DFT results

Compound & System & Method & Remark & Core-level Ga 2p binding-energy shift (relative to its element's mean in the defect-free film) [eV] \\
\hline
amorphous InGaZnO4 (cooled at 270 K/ps) & Ga atom (neighbours O at 1.85, 1.90, 1.97 and 2.02 Å; H at 1.72 Å; nearest metal Ga at 2.88 Å; 1.72 Å from the defect) at interstitial H (charge -1; as H on metal; nearest metals Ga at 1.7 Å, In at 2.0 Å, In at 2.7 Å, Ga at 3.1 Å and Ga at 3.1 Å) & HSE06 ΔSCF on r2SCAN geometries & not checked against measurements; a learned potential made the glass; usually not the lowest form at this charge; without the cell's charged background, about 0.2 eV higher per unit of positive charge & 0.16 \\